* surface reaction CHCH2CH2C_ads → CCH2CH2C_ads + H_ads on single-crystal Ru(0001): harmonic transition-state theory on RPBE//rev-vdW-DF2 lg(k_fwd/s⁻¹) at 200 °C 12.5, lg(k_fwd/s⁻¹) at 300 °C 12.7, lg(k_fwd/s⁻¹) at 400 °C 12.7, base-10 logarithm of the per-site reverse rate constant in s⁻¹ at 300 °C and unit coverages 8.2